a mean-field microkinetic model on optB88-vdW//rev-vdW-DF2 (worse than guessing on published processes) run on thermal ALD of molybdenum films on Mo(110) from MoOCl3, with H2O as the second reactant, doses: 10 Pa for 2 s then 100 Pa for 10 s, with 5 s purges (remark: this model missed its lab check; saturation is unsure, as dense layers rebuild the surface; no growth of Mo, with solid MoO2 favoured; that may be false, as this functional puts deposition too far uphill) finished: net Mo gain per ALD cycle at a substrate temperature of 200 °C = 0.00 atoms/nm², net Mo gain per ALD cycle at a substrate temperature of 300 °C = 0.00 atoms/nm², net Mo gain per ALD cycle at a substrate temperature of 400 °C = 0.00 atoms/nm²